Computed values

Within r²SCAN with HSE06 band edges, nitrogen replacing oxygen (NO) in cubic CeO₂ (at the chemical-potential limit giving the lowest formation energy, Δμ(N) = -1.03 eV, Δμ(O) = -3.28 eV (elemental references)) (remark: not checked against measurements) is found to have a defect formation energy of the +4 charge state for E_F at the valence band edge of -3.73 eV, a defect formation energy of the +3 charge state for E_F at the valence band edge of -2.27 eV, a defect formation energy of the +2 charge state for E_F at the valence band edge of -0.99 eV, a defect formation energy of the 0 charge state for E_F at the valence band edge of 3.13 eV and a defect formation energy of the -1 charge state for E_F at the valence band edge of 4.58 eV.
Within HSE06-D3(BJ)//r²SCAN+rVV10, the reaction Ru(C6H6)(chd) → Ru(C6H6)* + chd (with further changes of bonds; Ru(C6H6)(chd) = (benzene)(1,3-cyclohexadiene)ruthenium) on OH-terminated amorphous Al₂O₃ (7.2 OH nm⁻²) (A = 1.11 nm² per cell) (remark: r2SCAN+rVV10 missed its lab check on barriers; a lower path may exist; crowded by its periodic images; one patch of a glass that a learned potential made; other bonds change too; the slab has a lower form) is found to have an energy of the transition state with respect to the separated reactants of 1.29 eV.
The reaction [C5H4N]* + Hf(NMe2)4 → NMe2* + [C5H4N]Hf(NMe2)3* (Hf(NMe2)4 = tetrakis(dimethylamido)hafnium) at a full inhibitor layer of pyridine (bound by pyridine → C5H4N* + ½ H2; 4.7 per nm²) on clean Cu(111) (1.48 nm² supercell, gas pressure 10 Pa) was studied in transition-state theory on optB88-vdW//r²SCAN+rVV10 (remark: not checked against measurements; a surface atom is drawn up, over an unknown barrier; from a constrained structure, not a true saddle; the final products' energy is unknown; with estimated vibrations), where its base-10 logarithm of the per-site net rate in s⁻¹ at 150 °C, assuming no competing reactions equals -26.4, its base-10 logarithm of the per-site net rate in s⁻¹ at 250 °C, assuming no competing reactions equals -22.4 and its base-10 logarithm of the per-site net rate in s⁻¹ at 350 °C, assuming no competing reactions equals -19.6.
Within PBE0-D3(BJ), the gas-phase reaction Be(NEtMe)2 → BeH(NEtMe) + MeN=CHMe (remark: not checked against measurements) is found to have a heat of reaction at 298 K (ΔH, negative if exothermic) of 180.4 kJ/mol and a reaction entropy change at 298 K, 1 bar of 175 J/(mol K).
Within B2GP-PLYP-D3(BJ)//ωB97X-D3(BJ), the gas-phase electron-impact dissociative ionization InF₃(CO) + e⁻ → CO⁺ + InF₃ + 2e⁻ (remark: not checked against measurements) is found to have a 0 K thermochemical limit for the reaction of 14.55 eV.
Within DD-r²SCAN, Os on Hf's site in monoclinic HfO2 (P21/c) (net spin 2 μB at charge +2 and 3 μB at charge +1) (remark: a lower electronic state was found; such values missed their lab check) is found to have an E_rel (q = +2, from the q = +1 geometry) of 1.38 eV, a Huang–Rhys factor in charge state +2, starting from the geometry of charge state +1 of 37, a ħΩ (charge +2, +2/+1 configuration coordinate) of 32 meV, an E_rel (q = +1, from the q = +2 geometry) of 1.78 eV, a Huang–Rhys factor in charge state +1, starting from the geometry of charge state +2 of 70 and a ħΩ (charge +1, +2/+1 configuration coordinate) of 22 meV.
Interstitial titanium (Tiᵢ) in alpha-GaN was studied in G₀W₀@r²SCAN + r²SCAN relaxation energies (remark: a lower state may be missing; less sure for a partly filled d or f shell; an unsure finite-size correction; the host's gap may be too narrow; not converged with the cell's size; not checked against measurements), where its (4+/3+) defect level above the top of the valence band equals 0.88 eV.
Within r²SCAN, an O atom (bonded to 2 In and 2 Zn at 2.01 to 2.23 Å) in amorphous InZnO_x (In/Zn = 1/2) (quenched sample no. 2, free of defects) (remark: such values missed their lab check; a learned potential made the glass) is found to have a ¹⁷O NMR quadrupolar coupling parameter C_Q of 6.34 MHz and a η (EFG) of 0.45.
Within rev-vdW-DF2, the elementary step cyclo[C(CH(CH₃)₂)CH₂CH₂CH(CH₃)CHCH]* -> cyclo[C(CH(CH₃)₂)CH₂CH₂C(CH₃)CHCH]* + H* on the Ru(101̄1) surface (remark: not checked against measurements) is found to have an energy of reaction with all species adsorbed separately of -0.56 eV.
gaseous SnCl(OEt) (name: chloro(ethoxo)tin) was studied in ωB97M-V//ωB97X-D3(BJ), where its O 2p weight in the hole orbital created by vertical ionization equals 31 %, its Sn 5s weight in the hole orbital created by vertical ionization equals 21 %, its Sn 5p weight in the hole orbital created by vertical ionization equals 20 %, its Cl 3p weight in the hole orbital created by vertical ionization equals 13 %, its H 1s weight in the hole orbital created by vertical ionization equals 7 % and its C 2p weight in the hole orbital created by vertical ionization equals 5 %.
Within transition-state theory on HSE06-D3(BJ)//r²SCAN+rVV10, the reaction C-H* + RuO4 → C-(RuO4·H)* at a full inhibitor layer of acetic acid (bound by AcOH + OH* → C2H3O2* + H2O; 0.7 per nm²) on methylated amorphous SiO₂ with 2.8 Si-CH₃/nm² and 1.4 OH/nm² (model of SiOCH) (1.45 nm² supercell, gas pressure 10 Pa) (remark: not checked against measurements; one patch of a glass that a learned potential made; the slab may have a lower form; with estimated vibrations) is found to have a k_B T² d ln k/dT for the reaction from the adsorbed state at 250 °C of 1.16 eV, a log10(k/s⁻¹) from the adsorbed state at 250 °C of 0.6, a log10(k_−1/s⁻¹) for the reverse step at 250 °C of -8.0 and a lg(r_f / s⁻¹) per site, reverse reaction excluded, T = 250 °C of -5.1.
Within ωB97X-D3(BJ), gaseous AlMe(O2CH) (name: (formato)(methyl)aluminium) is found to have a ZPVE of 1.635 eV.
Within transition-state theory on ωB97M-V//r²SCAN+rVV10 with a CCSD(T) cluster correction, the etch step (*N)2(*NH)Si(NH2) + HBr(g) → (*N)2(*NH)SiBr + NH3(g) (HBr replacing NH2) on β-Si3N4(0001) with 6.0 NH2 and 6.0 NH per nm² (1.50 nm² cell) (remark: r2SCAN+rVV10 missed its lab check on barriers; a higher saddle may lie on the way; the saddle covers only a later part of the step) is found to have a log10 of the gas-surface reaction rate per open site in s⁻¹ at 1 Torr and 25 °C, gas phase as the initial state of -16.1, a log10 of the gas-surface reaction rate per open site in s⁻¹ at 1 Torr and 250 °C, gas phase as the initial state of -8.1, a log10 of the gas-surface reaction rate per open site in s⁻¹ at 1 Torr and 600 °C, gas phase as the initial state of -3.7, a log₁₀ k at 25 °C (k in s⁻¹, from the initial state) of -20.2, a log₁₀ k at 250 °C (k in s⁻¹, from the initial state) of -5.9 and a log₁₀ k at 600 °C (k in s⁻¹, from the initial state) of 1.8.
Within r²SCAN+rVV10 on rescaled rev-vdW-DF2 geometries, the Pt(111) slab with a single Ge-for-Pt substitution at 4.6 Å depth (remark: the same calculation in rev-vdW-DF2 missed its lab check on pure metals) is found to have a formation energy of substitutional Ge on the Pt site (referenced to the elemental solids) of -0.92 eV.
an isolated pair of neutral Ca and Tc atoms (lowest electronic state found, head-on collision, by centre-of-mass energy) was studied in scalar-relativistic MP2 (remark: not checked against measurements; less sure, as one determinant describes the pair poorly), where its apsis of the collision at 1 eV equals 1.938 Å.
Within r²SCAN+rVV10, wurtzite GaN with Er on 50% of the cation sites (stress-free, one quasi-random Ga24Er24N48 cell) is found to have a mean Bader charge on Ga atoms of 1.60 e, a mean Bader charge on Er atoms of 1.91 e and a mean Bader charge on N atoms of -1.76 e.
Interstitial H next to interstitial H in h-BN (P63/mmc) (at the measured lattice, charge 0, nearly C2h symmetry, local vibrational mode: the only one, mainly a stretch of H-H) was studied in r²SCAN, where its vibrational frequency in the harmonic approximation equals 4455 cm⁻¹ and its harmonic frequency with both H atoms of the defect replaced by D equals 3151 cm⁻¹.
Within LAK + Boltzmann transport with a constant mean free path, NbNiSi (Pnma, orthorhombic) (r2SCAN-optimized geometry with lattice parameters b < a < c) (remark: the same calculation in r2SCAN missed its lab check) is found to have a Hall carrier concentration n_H at 295 K (from the magnitude of the mean R_H) of 3.40 ×10²² cm⁻³ and a Hall mobility per nanometre of carrier mean free path (T = 295 K) of 1.01 cm² V⁻¹ s⁻¹.
An O atom (bonded to 1 In and 2 Ga at 1.84 to 2.26 Å) in amorphous InGaZnO₄ with a low mass density of 5.53 g cm⁻³ (quenched sample no. 1, free of defects) was studied in HSE06 on r²SCAN geometries (remark: such values missed their lab check; a learned potential made the glass), where its ¹⁷O NMR quadrupolar coupling parameter C_Q equals 5.19 MHz.
TaCl5 adsorbed on bare Mo(110) (coverage 0.89 per nm², reacted: split into TaCl3 (on Mo) and 2 × Cl (on Mo), 2 Ta-Cl bonds opened) was studied in vdW-DF2 (remark: the same calculation in r2SCAN+rVV10 missed its lab check; other products may be lower), where its E_ads for reactive adsorption from the gas phase (negative if exothermic) equals -3.43 eV.
Within HSE06, oxygen vacancy (V_O) close to the interface between amorphous La₂O₃ and amorphous SiO₂ (1.8 Å into the amorphous La2O3 from interface 1, total charge 0, reaction: the O vacancy + H2 → 2 H on its cations) (remark: one path at one site in one model; a lower spin state wasn't relaxed; not checked against measurements) is found to have a transition-state energy relative to the isolated neutral site and gas-phase H₂ of 0.56 eV.
Within transition-state theory on HSE06-D3(BJ)//r²SCAN+rVV10 with a ωB97M-V cluster correction, the etch step (*C)3SiF + HF(g) → (*C)2SiF2 + *CH (HF breaking the Si-C back bond) on (0001)-oriented 4H-SiC in which every outermost silicon atom carries one hydrogen atom (simulation cell of 0.98 nm²) (remark: r2SCAN+rVV10 missed its lab check on barriers; on the hexagonally stacked one of this polytype's two terraces) is found to have a log10 of the elementary-step rate per free surface site in s⁻¹ from the gas at p = 1 Torr and T = 25 °C of -37.7, a log10 of the elementary-step rate per free surface site in s⁻¹ from the gas at p = 1 Torr and T = 250 °C of -20.5, a log10 of the elementary-step rate per free surface site in s⁻¹ from the gas at p = 1 Torr and T = 600 °C of -11.3, a log10 of the elementary-step rate constant in s⁻¹ from the adsorbed state at T = 25 °C of -32.1 and a log10 of the elementary-step rate constant in s⁻¹ from the adsorbed state at T = 250 °C of -13.5.
Within scalar-relativistic Hartree-Fock, a two-atom system of uncharged He and Nb in free space (most stable electronic state found, E = 0 for the dissociated atoms) (remark: not checked against measurements) is found to have an interaction energy at a separation of 0.3 Å of 747.3 eV, an interaction energy at a separation of 0.35 Å of 537.2 eV, an interaction energy at a separation of 0.4 Å of 391.5 eV, an interaction energy at a separation of 0.45 Å of 288.2 eV, an interaction energy at a separation of 0.5 Å of 214.7 eV and an interaction energy at a separation of 0.6 Å of 124.2 eV.
Within vdW-DF2, SiPh(OMe)3 adsorbed on bare RuO2(110) (coverage 0.85 per nm², intact) (remark: the same calculation in r2SCAN+rVV10 missed its lab check; at best metastable, as a reacted form is lower in r2SCAN+rVV10) is found to have an adsorption energy (negative if bound) of -2.13 eV.